Computed values

r2SCAN+rVV10 run on one Mo atom on free-standing monolayer 1H-MoSe2 with a vacancy of one Mo and three of its Se neighbours (cut from the upper face) (remark: not checked against measurements; a lower path may be missing; leaving the opening costs more) finished: through-sheet diffusion barrier from above, starting at the landing site = 1.11 eV, through-layer migration barrier for an atom landing on the lower face, relative to its landing site = 1.06 eV
r2SCAN+rVV10 run on acetone adsorbed on bare cubic TaN(100), distorted, coverage 0.65 per nm², intact (remark: this method missed its lab check; the thin slab distorts; the surface is metastable, as it has a lower form) finished: ΔE_ads (negative means binding) = -2.38 eV
LAK on r2SCAN geometries run on amorphous gallium zinc oxide with an atomic Ga:Zn ratio of 1:5, Zn atom (bonded to 5 O; 3.57 Å from the defect) at an O vacancy holding one H (charge +1; as H on metal; the missing O was bonded to 4 Zn; nearest metals Zn at 1.7 Å, Zn at 2.1 Å, Zn at 2.7 Å, Zn at 2.7 Å and Ga at 3.2 Å) (remark: such values missed their lab check; a learned potential made the glass) finished: C_Q (e²qQ/h) of ⁶⁷Zn = -18.6 MHz
G₀W₀@r2SCAN + r2SCAN relaxation energies run on quartz (silicon(IV) oxide) (P3221), point defect Ge_Si (remark: an unsure finite-size correction; the host's gap may be too narrow; not converged with the cell's size; not checked against measurements) finished: E(0/2-) - E_VBM = 7.93 eV
optB88-vdW//rev-vdW-DF2 run on the reaction SiCl2N(CH3)2* → N(CH3)2* + SiCl2* on Si-terminated tetragonal MoSi2(112) (remark: not checked against measurements) finished: reaction energy for separately adsorbed reactants and products = 0.20 eV
HSE06 on r2SCAN geometries run on amorphous In-Zn oxide (In:Zn = 1:5), O atom (neighbours Zn at 1.90 Å (which has 3 O), Zn at 2.04 Å (4 O), Zn at 2.07 Å (4 O), In at 2.25 Å (5 O); 2.16 Å from the defect) at an O vacancy (charge +1; the missing O was bonded to 4 Zn; nearest metals Zn at 1.9 Å, Zn at 1.9 Å, Zn at 2.0 Å, Zn at 2.1 Å and Zn at 3.5 Å) (remark: not checked against measurements; a learned potential made the glass; it may ionize in a larger cell; this form is never the stable one in HSE06) finished: isotropic component of the ¹⁷O hyperfine tensor = -48.1 MHz, principal ¹⁷O hyperfine coupling constant of smallest magnitude = -40.8 MHz, ¹⁷O hyperfine coupling A_yy (intermediate-magnitude principal value) = -41.0 MHz, ¹⁷O hyperfine principal value (largest in magnitude) = -62.6 MHz
r2SCAN+rVV10//rev-vdW-DF2 run on surface reaction CH2OH_ads → CH2_ads + OH_ads on CoSi2(111), Si termination (remark: the same calculation in rev-vdW-DF2 missed its lab check) finished: activation energy from the adsorbed reactant = 0.22 eV
PBEsol on HSE06 geometries run on elemental silicon (Si), point defect Mn_i, charge 0, spin 3/2, about C3v symmetry, nucleus: Si with 4 Si at 2.34 to 2.42 Å and 1 Mn at 2.43 Å, 2.43 Å from the atom with the most spin, mean of 3 alike finished: integrated spin magnetization in the atom's Voronoi volume = 0.070 electrons